Calculated properties

We ran RPBE-D3//r2SCAN+rVV10 on CF2 adsorption complex on hydroxylated m-HfO2(-111) (2.3 terminal OH/nm², 2.3 bridging OH/nm², 2.3 H2O/nm²) (coverage 0.76 per nm², reacted: split into CF (on O) and F (on Hf), 1 C-F bond opened) (remark: not checked against measurements; other products may be lower) and found that its reaction energy for chemisorption from the gas, with reaction at the surface (negative = exothermic) is -1.82 eV.

We ran r2SCAN on an O atom (bonded to 1 In, 1 Ga and 1 Zn; 2.84 Å from the defect) at an O vacancy holding two H (charge 0; as two H on metals; the missing O was bonded to 2 Ga and 1 Zn; nearest metals Ga at 1.9 Å, Ga at 2.0 Å, Zn at 2.2 Å, Ga at 3.1 Å and Ga at 3.2 Å) in amorphous InGaZnO_x (In/Ga/Zn molar ratio 1/3/2) (remark: not checked against measurements; a learned potential made the glass; with the core hole its sign may differ) and found that its initial-state chemical shift of the O 1s binding energy from its mean in the defect-free film is -0.30 eV and its initial-state O 1s core-level binding energy shift relative to the same atom in the defect-free structure is -0.25 eV.

We ran ωB97M-V//ωB97X-D3(BJ) on the gas-phase silylation reaction AlCl3 + SiH2Cl2 → Al(SiHCl2)Cl2 + HCl and found that its κ_Eck at 100 °C for the highest-lying TS is 1.6, its κ_Eck at 200 °C for the highest-lying TS is 1.3, its κ_Eck at 300 °C for the highest-lying TS is 1.2 and its κ_Eck at 400 °C for the highest-lying TS is 1.1.

We ran HSE06 on r2SCAN geometries on a Ga atom (bonded to 5 O; 3.71 Å from the defect) at interstitial H (charge -1; as H on metal; nearest metals Ga at 1.6 Å, Zn at 1.8 Å, Ga at 2.9 Å, Ga at 3.2 Å and Zn at 3.2 Å) in amorphous Ga-Zn oxide (Ga:Zn = 2:1) (remark: such values missed their lab check; a learned potential made the glass; usually not the lowest form at this charge; includes a lasting rearrangement of the glass) and found that its C_Q (e²qQ/h) of ⁷¹Ga is -14.0 MHz.

When the chlorine–platinum neutral-atom pair in isolation (lowest electronic state found, head-on collision, by centre-of-mass energy) is calculated with scalar-relativistic MP2 (remark: not checked against measurements; lacks spin-orbit coupling, which matters here), the minimum interatomic separation R_min in a collision at 1 eV is 1.667 angstrom, the minimum interatomic separation R_min in a collision at 3 eV is 1.608 angstrom, the minimum interatomic separation R_min in a collision at 10 eV is 1.476 angstrom, the minimum interatomic separation R_min in a collision at 30 eV is 1.295 angstrom and the minimum interatomic separation R_min in a collision at 100 eV is 1.056 angstrom.

We ran harmonic transition-state theory on r2SCAN+rVV10//rev-vdW-DF2 on N(CH3)3* → CH3N(CH2)CH3* + H* on the Al-terminated Al3Ta(110) surface (remark: the same calculation in rev-vdW-DF2 missed its lab check on barriers; a lower minimum than the products' lies just after the saddle) and found that its base-10 logarithm of the per-site reverse rate constant in s⁻¹ at 300 °C and unit coverages is 3.1.

When the gas-phase ion-pair formation e⁻ + TiCpBr3 → TiBr3⁻ + Cp⁺ + e⁻ is calculated with B2GP-PLYP-D3(BJ)//ωB97X-D3(BJ) (remark: not checked against measurements), the thermochemical threshold at 0 K is 9.65 eV.

We ran LAK on r2SCAN geometries on an O atom (bonded to 1 In, 1 Ga and 2 Zn; 2.50 Å from the defect) at an O vacancy holding one H (charge +1; as H on metal; the missing O was bonded to 2 In, 1 Ga and 1 Zn; nearest metals In at 2.0 Å, In at 2.2 Å, Zn at 2.5 Å, Ga at 2.8 Å and Zn at 3.6 Å) in amorphous InGaZnO_x (In/Ga/Zn molar ratio 5/1/3) (remark: such values missed their lab check; a learned potential made the glass; the structure isn't a minimum in HSE06) and found that its electric quadrupole coupling constant C_Q of the O-17 nucleus is -3.05 MHz.

We ran r2SCAN+rVV10 on the etch step (*O)3SiF + CF3(g) → (*O)2SiF• + *OCF3 (CF3• breaking the Si-O back bond, from the O side) on α-cristobalite SiO2(101) with an F coverage of 4.9 nm⁻² (1.63 nm² cell) and found that its r(O-C) at the TS, bond formed is 2.02 angstrom, its Si-O separation at the saddle point (bond broken in the reaction) is 1.75 angstrom and its lower bound on the magnitude of the transition-state imaginary frequency is 170 1/cm.

We ran HSE06 on an O vacancy with 2 H added, near the interface between amorphous SiO2 and the amorphous InGaZnO4 beneath it (model 2) (2.3 Å into the amorphous InGaZnO4 from interface 1) (remark: one site in one model; one charge is only metastable; the glass itself may hold the carrier; this method missed its lab check) and found that its (+2/+1) charge transition level above the VBM of amorphous InGaZnO4 is 3.39 eV.

We ran rev-vdW-DF2 on an ordered monolayer of the thiol C12H26S (R-SH → RS* + ½ H2, R = dodecyl) on bare TiN(100) (remark: not checked against measurements; a small difference, which magnifies errors) and found that its incremental reaction energy per added molecule (3.20 → 3.74 nm⁻², negative if exothermic) is -1.8 eV and its incremental reaction energy per added molecule (3.74 → 4.48 nm⁻², negative if exothermic) is -2.6 eV.

We ran r2SCAN on an O atom (bonded to 3 Zn; to 4 Zn without the defect; 3.18 Å from the defect) at an O vacancy (charge +2; the missing O was bonded to 2 Ga and 2 Zn; nearest metals Zn at 1.6 Å, Zn at 2.1 Å, Ga at 2.4 Å, Ga at 2.9 Å and Zn at 3.1 Å) in a-GaZnO (Ga:Zn = 1:2) (remark: such values missed their lab check; a learned potential made the glass; includes a lasting rearrangement of the glass) and found that its electric quadrupole coupling constant C_Q of the O-17 nucleus is 5.08 MHz and its electric-field-gradient (EFG) asymmetry η is 0.38.

When the reaction acac* → CH3C(CH)O* + CH3CO* on Ni/Si-terminated NiSi(111) (acac: acetylacetonate) is calculated with RPBE//rev-vdW-DF2 (remark: the barrier may be too low, as DFT didn't follow the whole path), the activation energy (E_a) relative to the adsorbed reactant state is 0.60 eV.

We ran harmonic transition-state theory on optB88-vdW//rev-vdW-DF2 on the reaction Ru(cyclo[CCH2CH2CHCHCH2CH2CH])(CH2CHCH2)2* → Ru(CH2CHCH2)2* + cyclo[CCH2CH2CHCHCH2CH2CH]* on Ru(0001) (remark: the same calculation in rev-vdW-DF2 missed its lab check on barriers; the barrier may be far too high, as the path may not begin at the reactant's lowest pose) and found that its 200 °C forward rate constant, log10(k/s⁻¹) is 5.9, its 300 °C forward rate constant, log10(k/s⁻¹) is 7.2, its 400 °C forward rate constant, log10(k/s⁻¹) is 8.1 and its base-10 logarithm of the per-site reverse rate constant in s⁻¹ at 300 °C and unit coverages is 1.7.

When cubic Ta [Im-3m] (in uniaxial strain normal to (100), lateral lattice held) is calculated with RPBE (remark: not checked against measurements; the structure may change to another form before the highest stress; in r2SCAN an instability sets in before the peak), the ideal strength under uniaxial strain (first maximum of the true stress) is 32.3 GPa and the nominal tensile strain at the stress maximum is 51 %.

We ran transition-state theory on RPBE on a single Cu adatom at a B step (with a triangular microfacet) of fcc Co(111) (remark: the same calculation in r2SCAN+rVV10 missed its lab check on barriers; only a scale, as the barrier is under 3 kT) and found that its per-path rate constant for adatom hopping on the terrace at 25 °C is 2e+11 s⁻¹, its per-path rate constant for adatom hopping on the terrace at 100 °C is 3e+11 s⁻¹, its per-path rate constant for adatom hopping on the terrace at 250 °C is 4.9e+11 s⁻¹ and its per-path rate constant for adatom hopping on the terrace at 400 °C is 6.4e+11 s⁻¹.

When As on O's site in ZrSiO4 [I41/amd] (in the growth that favours it most, with chemical potentials relative to the elements of 0 eV for As and -4.3 eV for O) is calculated with r2SCAN with HSE06 band edges (remark: not checked against measurements), the formation energy in the +2 charge state with the Fermi level at the valence band maximum is -0.58 eV, the formation energy in the +1 charge state with the Fermi level at the valence band maximum is 2.12 eV, the formation energy in the 0 charge state with the Fermi level at the valence band maximum is 5.36 eV, the formation energy in the -1 charge state with the Fermi level at the valence band maximum is 9.48 eV and the defect formation energy at mid-gap is 5.35 eV.

When the etch step (*N)2SiF2 + Cl2(g) → (*N)SiClF2 + *NCl (Cl2 breaking the Si-N back bond; once the site has reacted with 1 HF; the site also has a dative bond to *NH2) on β-Si3N4(0001) with 6.0 × 10^14 cm⁻² NH2 and 6.0 × 10^14 cm⁻² NH (1.50 nm² cell) is calculated with rev-vdW-DF2//r2SCAN+rVV10 (remark: r2SCAN+rVV10 missed its lab check on barriers; a higher saddle may lie on the way; a lower path may exist), the activation energy E_a, referenced to the adsorbed state is 1.46 eV, the transition-state energy vs. reactants at infinite separation is 0.87 eV, the reverse activation barrier relative to an intermediate is 0.87 eV and the overall activation barrier (maximum energy increase from any state to a subsequent one) is 1.46 eV.

When single iridium adatom on suspended monolayer WSe2 (1H polytype) without defects (where it lands, in a periodic sheet of 81 atoms) is calculated with r2SCAN+rVV10, the highest occupied eigenvalue aligned to the electrostatic vacuum potential on the atom's side is -4.88 eV and the LUMO energy relative to the vacuum level on the atom's side is -4.50 eV.

We ran ωB97M-V//r2SCAN+rVV10 on Si2Cl6 adsorbed on amorphous InGaZnO4 with 6.9 OH per nm² (coverage 0.86 per nm², intact) (remark: not checked against measurements; one small patch, and a learned potential made the glass; the surface is metastable, as it has a lower form; at best metastable, as a reacted form is lower in r2SCAN+rVV10; a bond of the surface opens) and found that its adsorbate binding energy E_b (more negative = stronger binding) is -1.74 eV.

We ran ωB97M-V//ωB97X-D3(BJ) on gaseous SiCl3(NH3) (name: amminetrichlorosilicon) and found that its Cl 3p component of the MO emptied upon vertical ionization is 29 %, its Si 3s component of the MO emptied upon vertical ionization is 28 %, its Si 3p component of the MO emptied upon vertical ionization is 27 %, its N 2p component of the MO emptied upon vertical ionization is 8 %, its portion of the vertically ionised orbital falling outside the shells occupied in the free atoms is 5 % and its rms radius of the hole orbital for vertical ionization is 1.9 angstrom.

When the reaction N-H* + Hf(NEtMe)4 → N-Hf(NEtMe)3* + HNEtMe (Hf(NEtMe)4 = tetrakis(ethylmethylamido)hafnium) on AlN(0001), with NH2 on three in four of the top Al atoms and NH3 on the rest (1.00 nm² cell) is calculated with rev-vdW-DF2//r2SCAN+rVV10 (remark: r2SCAN+rVV10 missed its lab check on barriers; crowded by its periodic images; the polar slab has an unscreened field), the activation energy E_a referenced to the adsorbed state is 1.07 eV and the E_TS − E(separated reactants) is 0.18 eV.

We ran ωB97M-V/SMD//B3LYP-D4 on the aqueous reaction H11N7Si4 (SMILES N[Si]12N[SiH]3N[SiH](N[SiH](N3)N1)N2) + H2O → H13N7OSi4 (SMILES N[SiH]1N[SiH]2N[SiH](N1)N[Si](N)(O)N2) (undissociated molecules at 1 mol/L in pure water, no explicit solvent) (remark: checked against only a few measurements) and found that its Gibbs free energy of reaction at 25 °C is -81.3 kJ mol⁻¹ and its electronic energy change of the reaction is -112.5 kJ mol⁻¹.

When SiH4_ads + F_ads → SiH3_ads + HF_ads on the Si termination of hexagonal MoSi2(10-11) is calculated with harmonic transition-state theory on rev-vdW-DF2 (remark: this method missed its lab check on barriers), the log10 of the site-normalized forward rate constant in s⁻¹ at unit coverages, 200 °C is -5.4, the log10 of the site-normalized forward rate constant in s⁻¹ at unit coverages, 300 °C is -2.5, the log10 of the site-normalized forward rate constant in s⁻¹ at unit coverages, 400 °C is -0.4 and the base-10 logarithm of the per-site reverse rate constant in s⁻¹ at 300 °C and unit coverages is 2.1.

We ran RPBE//rev-vdW-DF2 on the decomposition of adsorbed CH2C to adsorbed CHC and adsorbed H on silicon-terminated HfSi(210) (indexed with b < c < a) (remark: not checked against measurements) and found that its reaction energy E_rxn, non-interacting separate adsorbates is 0.74 eV.

We ran harmonic transition-state theory on RPBE//rev-vdW-DF2 on scission of HCO* into CH* and O* on the (011) face of IrSi terminated by Si (axes b < a < c) and found that its 200 °C forward rate constant, log10(k/s⁻¹) is 0.6, its 300 °C forward rate constant, log10(k/s⁻¹) is 2.8, its 400 °C forward rate constant, log10(k/s⁻¹) is 4.4 and its base-10 logarithm of the per-site reverse rate constant in s⁻¹ at 300 °C and unit coverages is 12.2.

We ran PBEsol on rescaled r2SCAN geometries on an isolated 1.24 nm thick (111) slab of cubic Cu [Fm-3m] (6 atomic layers, with 9 H atoms/nm² adsorbed in an ordered layer on the top face, 300 K, current along [10-1]) (remark: not checked against measurements) and found that its ballistic conductance divided by width (G_b/W) is 13.6 G₀/nm, its Sharvin conductance per unit cross section G_Sh/A is 0.855 ×10¹⁵ S/m², its ratio of ballistic conductance per cross-sectional area to that of the bulk is 0.722, its ratio of electrical conductivity to that of the bulk for a common constant relaxation time is 0.513 and its ballistic conductance normalized to the clean-film value in the same crystallographic direction is 0.702.

We ran r2SCAN on Sb substituting for Si at the Σ9 (221)[1-10] symmetric tilt grain boundary in fluorite CoSi2 (substituting on the most open Si site, one solute atom per 1.27 nm²) (remark: not checked against measurements) and found that its solute segregation energy, referenced to a substitutional site in bulk CoSi2 (negative values favour segregation) is -0.63 eV.

We ran r2SCAN on Zr solute atom in the [001]-tilt Σ5 (210) symmetric grain boundary of bcc Mo (substituting on the most open Mo site, one solute atom per 0.89 nm²) (remark: this method missed its lab check) and found that its impurity segregation energy with respect to the substitutional position in bulk Mo (negative = attractive) is -0.75 eV.

When C on Al's site next to C on O's site in alpha-Al2O3 [R-3c] (charge -1, atom: O with 1 C at 1.46 Å and 3 Al at 1.98 to 2.09 Å, 1.5 Å from the defect) is calculated with r2SCAN, the QTAIM atomic charge of O in the ground state is -1.41 e and the Bader charge difference Δq of O (defective minus pristine crystal) is 0.26 e.

When an O atom (bonded to 2 Ga and 1 Zn; 3.85 Å from the defect) at an O vacancy (charge 0; the missing O was bonded to 1 Ga and 3 Zn; nearest metals Zn at 1.5 Å, Ga at 1.5 Å, Zn at 2.0 Å, Zn at 2.3 Å and Zn at 3.4 Å) in amorphous InGaZnO_x (In/Ga/Zn molar ratio 1/3/6) is calculated with HSE06 on r2SCAN geometries (remark: such values missed their lab check; a learned potential made the glass), the electric quadrupole coupling constant C_Q of the O-17 nucleus is 5.10 MHz.

We ran r2SCAN on the H(Sb) defect in cubic GaSb (charge -2, H relaxed off the site, like an interstitial beside a vacancy) and found that its shortest H–Ga distance among the neighbors of H and of its initial site is 1.69 angstrom, its interatomic distance from H to its 2nd nearest Ga among the neighbours of H and of its original site is 1.73 angstrom, its H–Sb distance for the 2 nearest Sb atoms among the neighbors of H and of its initial site is 3.37 angstrom and its interatomic distance between H and the 3rd through 4th nearest of the gallium atoms neighboring it or its unrelaxed position is 3.44 angstrom.